Simulation summary

| Formula | Symmetry | System | Method | Result |
|---|---|---|---|---|
| tetragonal LiZn₂ScSe₄ | #121 | 1 GPa | PET-OMat-S (machine-learned potential) | lowest optical phonon at the zone centre (negative if imaginary) 64.94 cm⁻¹ |
| Li3SiF7 | Cm | - | r²SCAN | mean electron mass 0.72 m_e |